Simulation summary

formula	space group	case	functional	remark	result
amorphous InZnO_x (In/Zn = 1/3)	-	O atom (bonded to 1 In and 3 Zn; 3.35 Å from the defect) at interstitial H (charge +1; as a hydroxyl; nearest metals Zn at 2.4 Å, Zn at 2.5 Å, Zn at 2.7 Å, In at 2.8 Å and Zn at 3.0 Å)	DFT (r2SCAN)	such values missed their lab check; a learned potential made the glass	¹⁷O quadrupole coupling constant (C_Q) -1.36 MHz; quadrupole asymmetry parameter η 0.86
amorphous In-Zn oxide (In:Zn = 1:2)	-	Zn atom (bonded to 4 O; 2.91 Å from the defect) at an O vacancy with one H 3.9 Å away (charge -1; as H on metal; the missing O was bonded to 1 In and 3 Zn; the metals nearest to the vacant site are In at 1.7 Å, Zn at 1.8 Å, In at 2.4 Å, In at 2.5 Å and Zn at 3.2 Å)	LAK on r2SCAN geometries	such values missed their lab check; a learned potential made the glass; it may ionize in a larger cell; metals trap two of the electrons, and in HSE06 such forms are almost never as stable as charge +1; includes a lasting rearrangement of the glass	C_Q(⁶⁷Zn) 18.9 MHz
reactant-side complex (gas-phase protolysis, Pt(OH)F5 + H2O → Pt(OH)2F4 + HF)	-	multiplicity = 3	ωB97X-D3(BJ)	-	interatomic distance R(Pt-F) for the bond cleaved during the reaction 1.97 Å; Mayer bond index of the Pt-F bond that the reaction cleaves 0.56; interatomic distance R(H-O) for the bond cleaved during the reaction 1.06 Å; Mayer bond index of the H-O bond that the reaction cleaves 0.76; Pt-O bond distance (bond that forms during the reaction) 3.05 Å; Mayer bond index of the Pt-O bond that the reaction creates 0.03
diamond cubic elemental silicon	Fd-3m, no. 227	substitutional gold next to substitutional selenium, charge 0, spin 1/2, about Cs symmetry, nucleus: Si with 4 Si at 2.35 to 2.36 Å, 5.82 Å from the atom with the most spin, mean of 2 alike	hybrid DFT (HSE06)	sensitive to the k-mesh	spin density integrated over the atom's Voronoi cell 0.014 electrons; atomic s spin population ρs (PAW sphere) 0.001 electrons; net p-electron spin within the atom's projector augmented-wave sphere 0.005 electrons
the gas-phase dissociation GaH2(hmds) → GaH2 + hmds	-	hmds: bis(trimethylsilyl)amido	B2GP-PLYP-D3(BJ)//ωB97X-D3(BJ)	not checked against measurements	BDE(0 K) 4.28 eV
zircon-type hafnium orthosilicate	-	vanadium-for-hafnium substitution, most stable geometry for each charge state	hybrid DFT (HSE06)	the supercell may bias an open shell's anisotropy; not checked against measurements	variation in defect formation energy with Fermi level at the top of the valence band, charge state -1, isotropic volume change of -1.5% -52 meV; variation in defect formation energy with Fermi level at the top of the valence band, charge state -1, isotropic volume change of +1.5% 37 meV; E_form(ε_biax = -2%) − E_form(ε_biax = 0), (001) plane, q = -1, EF = EV -194 meV; E_form(ε_biax = +2%) − E_form(ε_biax = 0), (001) plane, q = -1, EF = EV 72 meV; ΔE_form (-1% strain, uniaxial stress ∥ [100], q = -1, EF at VBM, most stable orientation) -62 meV; ΔE_form (+1% strain, uniaxial stress ∥ [100], q = -1, EF at VBM, most stable orientation) 5 meV
Al-doped tetragonal (P42/nmc) Hf0.5Zr0.5O2 with Al on 12.5% of cation sites and compensating vacancies on 3.12% of O sites	-	0% biaxial strain relative to the polar phase's (111) plane, lowest-energy orientation for this phase, one Hf14Zr14Al4O62 SQS cell	DFT-PBEsol	the same calculation in r2SCAN+rVV10 missed its lab check; the polar phase is strongly distorted; a more distorted form of the stress-free polar phase is lower; the tetragonal cell is distorted, and is tetragonal only on average	total energy relative to the ferroelectric orthorhombic (Pca2_1) film -51.6 meV per formula unit
reaction Ir(MeCp)(cod)* → Ir(cyclo[C(CH2)CHCHCHCH])(cod)* + H* on Ir(211) precovered with 7.7 O per nm²	-	1.82 nm² cell, cod: 1,5-cyclooctadiene	r2SCAN+rVV10//rev-vdW-DF2	the same calculation in rev-vdW-DF2 missed its lab check on clean surfaces' barriers; it binds differently on the clean surface	ETS(covered) − ETS(clean), both relative to the gas phase 2.52 eV
amorphous Hf2Si2O5N2 network	-	one H2 molecule, at one cell's bottleneck, in a ring of 3 Hf, 2 Si, 2 N and 3 O atoms, centred 1.61 Å from the nearest atom of the undisturbed glass, closest contact H to O 1.75 Å	r2SCAN+rVV10	a learned potential made the glass	diffusion jump length λ 3.9 Å; max. net displacement of a matrix atom in the diffusion jump 0.2 Å; hopping barrier for that one jump from its shallower minimum, using coarser settings 1.01 eV; migration energy Em for that individual jump from its deeper side, computed with coarser settings 1.13 eV
reaction Ru(C2H5)Cp(CO)2* + H* → Ru(C2H5)(CO)2* + CpH* on Ru(10-15) precovered with 11.8 H per nm²	-	periodic surface cell of 1.69 square nanometres	optB88-vdW//rev-vdW-DF2	the same calculation in rev-vdW-DF2 missed its lab check on clean surfaces' barriers; only an estimate, as no saddle converged	E_act vs. separately adsorbed reactants 2.60 eV
clean Si0.5Ge0.5(001)-2×1, strained to the lattice of Si (−2.0%)	-	reaction PH3(g) → PH2* + H* (dissociative adsorption; PH2 goes to the Si atom and H to the Ge atom) at the two atoms of one dimer (bare Si and bare Ge), 2.36 nm² cell	r2SCAN+rVV10	one random arrangement of the alloy	P-Si bond length of the newly formed bond in the product 2.27 Å; H-Ge bond length of the newly formed bond in the product 1.53 Å
MgF2 (110)	-	ligand transfer F* + SnCl4 → Cl* + SnFCl3, which hands Cl to a top Mg atom (originally bonded to 5 F), in-plane supercell area: 1.58 nm2	transition-state theory on HSE06-D3(BJ)//r2SCAN+rVV10	r2SCAN+rVV10 missed its lab check on barriers; a higher saddle may lie on the way; a lower path may exist; the products lie above the transition state; the saddle may be that of another motion	log10 of the reaction rate per free site (s⁻¹) from the gas at 1 Torr and 350 °C 4.4; log10 of the first-order rate constant in s⁻¹ for reaction of the adsorbed reactant at 150 °C 4.4; log10 of the first-order rate constant in s⁻¹ for reaction of the adsorbed reactant at 250 °C 5.8; log10 of the first-order rate constant in s⁻¹ for reaction of the adsorbed reactant at 350 °C 6.8
free-standing Hf0.5Zr0.5O2 slab (parent phase: tetragonal P42/nmc, orientation: (100), cation layers: 8)	-	indexed with a = 3.6 Å, b = 3.6 Å, c = 5.2 Å, alternating Hf/Zr layers, coverage of 4 H2O per 37 Å² surface cell on each side	PBEsol on r2SCAN+rVV10 geometries	the same calculation in r2SCAN+rVV10 missed its lab check; the bare film is only metastable; it may have no barrier to the lower form; only metastable	mean H2O uptake energy per molecule, relative to the adsorbate-free film (negative if downhill) -1.232 eV
isolated Ta adatom at a close-packed step edge of Ni(100)	-	-	RPBE	the same calculation in r2SCAN+rVV10 missed its lab check on barriers; the adatom is metastable, as it's lower once it enters or rearranges the surface	hop barrier on the terrace at the top of the step 1.082 eV; energy barrier for hops parallel to the step, at its lower edge 0.505 eV; descent saddle-point energy for the hop mechanism, relative to the upper-edge adsorption site 1.918 eV; ESB for a descending hop (descent transition state relative to terrace transition state) 1.034 eV; interlayer diffusion barrier by the exchange (push-out) mechanism, from the upper step edge 0.423 eV; saddle-point energy for step descent by exchange relative to the terrace-diffusion saddle point -0.461 eV
β-Ga2O3	C2/m	Ir on Ga's site, charge +2, spin 1, on the Ga site with 6 O at a mean 2.00 Å, about Cs symmetry, nucleus: Ga with 4 O at 1.82 to 1.90 Å, 3.41 Å from the atom with the most spin, mean of 2 alike	r2SCAN on HSE06 geometries	the isotropic part lacks core polarization; in a test radical the isotropic part was over 25% off the all-electron value	⁶⁹Ga isotropic hyperfine coupling -8.96 MHz; b(⁶⁹Ga) (axial hf term, A∥ = a + 2b) 0.88 MHz
otherwise clean GaAs(001)-β2(2×4)	-	reaction PH3(g) + Cl* → PH2* + HCl(g) (exchange with a surface group; the molecule's H atom bonds to the surface group's Cl atom, and the rest of the molecule stays on the surface) at a surface Ga atom at the trench's edge, a neighbouring As bears H, 2.55 nm² cell	transition-state theory on rev-vdW-DF2//r2SCAN+rVV10	not checked against measurements; a higher saddle may lie on the way; the barrier may be largely the molecule's release from another site; the products lie above the transition state	log10 of the reaction rate per free site in s⁻¹ from the gas at 1 Torr and 400 °C -6.0; log10 of the reaction rate per free site in s⁻¹ from the gas at 1 Torr and 550 °C -4.4; log10 of the reaction rate per free site in s⁻¹ from the gas at 1 Torr and 700 °C -3.3; log₁₀ of the first-order rate constant for reaction from the adsorbed state, in s⁻¹, at 400 °C -0.5; log₁₀ of the first-order rate constant for reaction from the adsorbed state, in s⁻¹, at 550 °C 2.0; log₁₀ of the first-order rate constant for reaction from the adsorbed state, in s⁻¹, at 700 °C 3.6